Computed values

The reaction Hf(OtBu)4 → C16H35HfO4* + H* (by C-H scission; Hf(OtBu)4 = tetrakis(tert-butoxo)hafnium) at a full inhibitor layer of 3-hexyne (bound by hexyne → C6H9* + ½ H2; 2.7 per nm²) on clean Cu(111) (supercell area of 1.48 nm²) was studied in r2SCAN+rVV10 (remark: the inhibitors move aside, over an unknown barrier), where its Bader charge of the reacting C atom at the transition state equals -0.18 e and its Bader charge of the reacting H atom at the transition state equals -0.14 e.
The reaction Zr(NMe2)4 → C8H23N4Zr* + H* (by C-H scission; Zr(NMe2)4 = tetrakis(dimethylamido)zirconium) at a full inhibitor layer of (dimethylamino)trimethylsilane (bound by SiMe3(NMe2) → SiC5H14N* + ½ H2; 2.0 per nm²) on clean W(110) (supercell area of 1.48 nm²) was studied in r2SCAN+rVV10 (remark: an unconfirmed saddle; the inhibitors move aside, over an unknown barrier), where its Bader charge of the reacting C atom at the transition state equals 0.31 e and its Bader charge of the reacting H atom at the transition state equals -0.28 e.